{"formula": "ZrTiSi", "sg": "P4/nmm", "xc": "r2SCAN", "remark": "metallic, and in good metals electrons carry most of the heat", "electronic part of the thermal conductivity at room temperature derived from the electrical resistivity via the W–F law [W/m·K]": 19, "Pugh ratio (K/G)": 1.77, "compressional wave velocity [km s⁻¹]": 6.78, "transverse elastic wave velocity v_t [km s⁻¹]": 3.85, "average speed of sound [km s⁻¹]": 4.28, "Debye temperature [K]": 489, "minimal lattice thermal conductivity (k_min) [W/m·K]": 1.2}
{"formula": "B1 LaTe", "experiment": "Debye temperature 175 K (NaCl type, calorimetric, from specific heat at helium temperatures)", "xc": "r²SCAN+rVV10", "remark": "metallic, and in good metals electrons carry most of the heat", "electronic thermal conductivity at room temperature from the Wiedemann–Franz law (r2SCAN) [W/m·K]": 25, "Pugh ratio (K/G)": 2.54, "compressional wave velocity [km s⁻¹]": 3.77, "transverse elastic wave velocity v_t [km s⁻¹]": 1.91, "average speed of sound [km s⁻¹]": 2.14, "Debye temperature [K]": 198, "minimal lattice thermal conductivity (k_min) [W/m·K]": 0.40}
{"formula": "Zr2Nb2Rh", "sg": "I4/mmm", "xc": "r2SCAN", "remark": "metallic, and in good metals electrons carry most of the heat", "electronic part of the thermal conductivity at room temperature derived from the electrical resistivity via the W–F law [W/m·K]": 21, "Pugh ratio (K/G)": 3.14, "compressional wave velocity [km s⁻¹]": 5.09, "transverse elastic wave velocity v_t [km s⁻¹]": 2.41, "average speed of sound [km s⁻¹]": 2.71, "Debye temperature [K]": 304, "minimal lattice thermal conductivity (k_min) [W/m·K]": 0.78}
{"formula": "TiCuGeSi", "sg": "P4/nmm", "xc": "r2SCAN", "remark": "metallic, and in good metals electrons carry most of the heat", "electronic part of the thermal conductivity at room temperature derived from the electrical resistivity via the W–F law [W/m·K]": 29, "Pugh ratio (K/G)": 1.56, "compressional wave velocity [km s⁻¹]": 6.35, "transverse elastic wave velocity v_t [km s⁻¹]": 3.73, "average speed of sound [km s⁻¹]": 4.14, "Debye temperature [K]": 509, "minimal lattice thermal conductivity (k_min) [W/m·K]": 1.3}
{"formula": "CaCu5-type SrCu5", "xc": "r2SCAN", "remark": "metallic, and in good metals electrons carry most of the heat", "electronic part of the thermal conductivity at room temperature derived from the electrical resistivity via the W–F law [W/m·K]": 71, "Pugh ratio (K/G)": 2.72, "compressional wave velocity [km s⁻¹]": 4.38, "transverse elastic wave velocity v_t [km s⁻¹]": 2.17, "average speed of sound [km s⁻¹]": 2.44, "Debye temperature [K]": 290, "minimal lattice thermal conductivity (k_min) [W/m·K]": 0.77}
{"formula": "ThCr2Si2-type BaRh2As2", "xc": "r2SCAN", "remark": "metallic, and in good metals electrons carry most of the heat", "electronic part of the thermal conductivity at room temperature derived from the electrical resistivity via the W–F law [W/m·K]": 19, "Pugh ratio (K/G)": 1.99, "compressional wave velocity [km s⁻¹]": 4.24, "transverse elastic wave velocity v_t [km s⁻¹]": 2.33, "average speed of sound [km s⁻¹]": 2.59, "Debye temperature [K]": 278, "minimal lattice thermal conductivity (k_min) [W/m·K]": 0.64}
{"formula": "BaPtSb2", "sg": "P2/m", "xc": "r²SCAN+rVV10", "remark": "metallic, and in good metals electrons carry most of the heat", "electronic thermal conductivity at room temperature from the Wiedemann–Franz law (r2SCAN) [W/m·K]": 22, "Pugh ratio (K/G)": 2.01, "compressional wave velocity [km s⁻¹]": 3.24, "transverse elastic wave velocity v_t [km s⁻¹]": 1.77, "average speed of sound [km s⁻¹]": 1.98, "Debye temperature [K]": 192, "minimal lattice thermal conductivity (k_min) [W/m·K]": 0.40}
{"formula": "Y3Ni2Ge3", "sg": "Cmcm", "xc": "r2SCAN", "remark": "metallic, and in good metals electrons carry most of the heat", "electronic part of the thermal conductivity at room temperature derived from the electrical resistivity via the W–F law [W/m·K]": 16, "Pugh ratio (K/G)": 1.53, "compressional wave velocity [km s⁻¹]": 5.38, "transverse elastic wave velocity v_t [km s⁻¹]": 3.18, "average speed of sound [km s⁻¹]": 3.52, "Debye temperature [K]": 393, "minimal lattice thermal conductivity (k_min) [W/m·K]": 0.92}
{"formula": "Zr8C2N3", "sg": "C2/m", "xc": "r2SCAN", "remark": "metallic, and in good metals electrons carry most of the heat", "electronic part of the thermal conductivity at room temperature derived from the electrical resistivity via the W–F law [W/m·K]": 11, "Pugh ratio (K/G)": 1.88, "compressional wave velocity [km s⁻¹]": 6.83, "transverse elastic wave velocity v_t [km s⁻¹]": 3.81, "average speed of sound [km s⁻¹]": 4.24, "Debye temperature [K]": 508, "minimal lattice thermal conductivity (k_min) [W/m·K]": 1.3}
{"formula": "HfTiGaC", "sg": "P-3m1", "xc": "r2SCAN", "remark": "metallic, and in good metals electrons carry most of the heat", "electronic part of the thermal conductivity at room temperature derived from the electrical resistivity via the W–F law [W/m·K]": 40, "Pugh ratio (K/G)": 1.32, "compressional wave velocity [km s⁻¹]": 5.90, "transverse elastic wave velocity v_t [km s⁻¹]": 3.62, "average speed of sound [km s⁻¹]": 4.00, "Debye temperature [K]": 483, "minimal lattice thermal conductivity (k_min) [W/m·K]": 1.2}
{"formula": "Y4ZnAl3", "sg": "P4/mmm", "xc": "r2SCAN", "remark": "metallic, and in good metals electrons carry most of the heat", "electronic part of the thermal conductivity at room temperature derived from the electrical resistivity via the W–F law [W/m·K]": 31, "Pugh ratio (K/G)": 1.84, "compressional wave velocity [km s⁻¹]": 5.05, "transverse elastic wave velocity v_t [km s⁻¹]": 2.83, "average speed of sound [km s⁻¹]": 3.15, "Debye temperature [K]": 329, "minimal lattice thermal conductivity (k_min) [W/m·K]": 0.73}
{"formula": "Zr3NiCu2Al3", "sg": "P-62m", "xc": "r2SCAN", "remark": "metallic, and in good metals electrons carry most of the heat", "electronic part of the thermal conductivity at room temperature derived from the electrical resistivity via the W–F law [W/m·K]": 13, "Pugh ratio (K/G)": 1.75, "compressional wave velocity [km s⁻¹]": 6.27, "transverse elastic wave velocity v_t [km s⁻¹]": 3.57, "average speed of sound [km s⁻¹]": 3.97, "Debye temperature [K]": 466, "minimal lattice thermal conductivity (k_min) [W/m·K]": 1.2}
{"formula": "TiAuZn", "sg": "P63/mmc", "xc": "r2SCAN", "remark": "metallic, and in good metals electrons carry most of the heat", "electronic part of the thermal conductivity at room temperature derived from the electrical resistivity via the W–F law [W/m·K]": 22, "Pugh ratio (K/G)": 2.68, "compressional wave velocity [km s⁻¹]": 4.28, "transverse elastic wave velocity v_t [km s⁻¹]": 2.14, "average speed of sound [km s⁻¹]": 2.40, "Debye temperature [K]": 285, "minimal lattice thermal conductivity (k_min) [W/m·K]": 0.76}
{"formula": "LaAl2Si2", "sg": "P-3m1", "xc": "r2SCAN", "remark": "metallic, and in good metals electrons carry most of the heat", "electronic part of the thermal conductivity at room temperature derived from the electrical resistivity via the W–F law [W/m·K]": 36, "Pugh ratio (K/G)": 1.79, "compressional wave velocity [km s⁻¹]": 5.96, "transverse elastic wave velocity v_t [km s⁻¹]": 3.37, "average speed of sound [km s⁻¹]": 3.75, "Debye temperature [K]": 400, "minimal lattice thermal conductivity (k_min) [W/m·K]": 0.91}
{"formula": "Tb4MgIr", "sg": "F-43m", "xc": "r2SCAN", "remark": "metallic, and in good metals electrons carry most of the heat", "electronic part of the thermal conductivity at room temperature derived from the electrical resistivity via the W–F law [W/m·K]": 3.1, "Pugh ratio (K/G)": 2.27, "compressional wave velocity [km s⁻¹]": 3.30, "transverse elastic wave velocity v_t [km s⁻¹]": 1.74, "average speed of sound [km s⁻¹]": 1.95, "Debye temperature [K]": 193, "minimal lattice thermal conductivity (k_min) [W/m·K]": 0.42}
{"formula": "ScNbW4", "sg": "F-43m", "xc": "r2SCAN", "remark": "metallic, and in good metals electrons carry most of the heat", "electronic part of the thermal conductivity at room temperature derived from the electrical resistivity via the W–F law [W/m·K]": 64, "Pugh ratio (K/G)": 2.32, "compressional wave velocity [km s⁻¹]": 5.11, "transverse elastic wave velocity v_t [km s⁻¹]": 2.67, "average speed of sound [km s⁻¹]": 2.99, "Debye temperature [K]": 341, "minimal lattice thermal conductivity (k_min) [W/m·K]": 0.85}